Computed values

* coincidence interface of Al3Sc(111) with Ta-terminated WC-type TaN(0001), 1:4 supercell match, relative rotation 0°, with the strain (-1.6% and -1.6%) applied to TaN: r²SCAN+rVV10 (remark: not checked against measurements; an idealized interface) work of cleavage in Al₃Sc, interfacial layer retained at the interface 3.08 J/m²